We ran r2SCAN on YRh5SnP2 in #123 and found that its unscreened Drude plasma energy is 2.04 eV, its smallest principal Drude plasma energy ħω_p is 1.18 eV, its lowest plasmon energy ħω_pl is 20.36 eV, its plasmonic figure of merit −ε′/ε″ at 633 nm is 0.20, its percentage of solar radiation absorbed by an opaque slab is 38 % and its visible light transmittance of a 10 nm film is 18 %.